First-principles data

crystal, case, theory, remark, average metal–oxygen bond distance for O bonded to 2 cations at the negatively poled surface [angstrom], average partial charge (Bader) of O with cation coordination number 2 at the negative polar surface [e], average metal–oxygen bond distance for O bonded to 3 cations at the negatively poled surface [angstrom], average partial charge (Bader) of O with cation coordination number 3 at the negative polar surface [e], mean metal–OH distance for OH bonded to 2 metal atoms at the negative polar face [angstrom], ⟨q_Bader⟩ for OH coordinated by 2 cations on the negative polar face [e]
"substrate-free HfO₂ film with a thickness of 8 cation layers, cut parallel to the (101) plane of the polar Pca21 crystal", "spontaneous polarization along c, positive termination gains 1 F⁻ and negative termination gains 1 H⁺, both per 36 Å²", r2SCAN+rVV10, not checked against measurements, 1.97, -1.25, 2.13, -1.32, 2.22, -0.70